1. gas-phase reaction between SiHCl3 and GeH2 yielding the insertion product GeH3SiCl3: ωB97X-D3(BJ) reacting Si-H bond length in reactant 1 1.47 Å, Mayer bond order of the reacting Si-H bond in the first reactant 0.94, Hirshfeld atomic charge on silicon in reactant 1 0.35 e
2. gas-phase protolysis SiH(N(CH3)2)3 + HBr → SiBr(N(CH3)2)3 + H2: ωB97X-D3(BJ) reacting Si-H bond length in reactant 1 1.49 Å, Mayer bond order of the reacting Si-H bond in the first reactant 0.97, Hirshfeld atomic charge on silicon in reactant 1 0.41 e, d(H–Br) of the reacting bond in the second reactant 1.42 Å, Mayer bond order (MBO) of the reactive H–Br bond in the second reactant 0.99